Simulation summary

| formula | symmetry | system | theory | remark | result | observed |
|---|---|---|---|---|---|---|
| EuGe2 | P6/mmm | - | PBE | - | mean atomic volume 23.6 Å3/atom | - |
| orthorhombic Hf2Ti2NbC5 | Imm2 | - | PBEsol | - | electronic DOS in a window of about ±0.4 eV centered on the Fermi energy 0.222 states/eV per atom | - |
| HfNb3N4 | Imm2 | - | PBEsol | - | electronic DOS in a window of about ±0.4 eV centered on the Fermi energy 0.311 states/eV per atom | - |
| orthorhombic ScVB4 | Pmmm | neutral B vacancy (Vac_{B}) (site 2 of 2), 24-atom cell | LDA | - | electronic DOS in a window of about ±0.4 eV centered on the Fermi energy 0.335 states/eV per atom | - |
| Mg3Au | P63/mmc | (0001) surface, 8.5 Å film | PBE | doubtful: it includes the strain energy of another functional's geometry | surface energy σ 0.84 J m⁻² | - |
| orthorhombic CaAg | Cmcm | Cu dopant on an Ag site (CuAg), 1 in 12 | PBE | - | a-axis length 4.103 angstrom; b-axis lattice constant 11.34 angstrom; lattice constant c 4.644 angstrom; average distance from the dopant site to its 9 nearest neighbors 3.071 angstrom; per-atom volume change ΔV/V_0 -1.058 % | - |
| normal spinel MnGa2O4 | - | neutral Mn vacancy (VMn), 28-atom cell | LDA | doubtful: the moment doesn't fit the electron count, so bands are partly filled on this k-mesh | total spin moment per cell 5.984 μB; highest spin moment of any atom 4.532 μB | - |
| orthorhombic AuCu2Sn | Cmcm | - | PBEsol | - | E_f -0.05 eV per atom | - |
| Si2GeN4 | Imma | neutral N vacancy (next to 2 Ge and 2 Si), 28-atom cell, from the pure elements | PBE | - | formation energy E_f 3.62 eV | - |
| 1T-SnSe2 | P-3m1 | sheet, 3 layers | vdW-DF-cx | - | theoretical smallest direct gap 0.865 eV | bulk SnSe2 (CdI2 type (C6), P-3m1): smallest direct gap 1.62 eV (direct transition, optical absorption) |
| MgZnO2 | P4/mmm | (110) surface, 4.2 Å film | MACE-MPA-0 (machine-learned potential) | - | surface energy σ 0.70 J m⁻² | - |
| rhombohedral Rb2PtCl3Br3 | R3m | - | PBE | - | mean high-frequency relative permittivity 3.344 | - |